DFT results

* HgCdSSe in P3m1: PBEsol bulk modulus 55 GPa
* ordered In0.5Al0.5P in P3m1: SCAN hole mass (harmonic mean over directions) 0.329 m_e
* PbZnS2 in P63mc: PBEsol theoretical band gap 0.6 eV
* hexagonal close-packed rhenium, P = 2.5 GPa: rev-vdW-DF2 density of states within about 0.2 eV of the Fermi level 0.797 states/eV per atom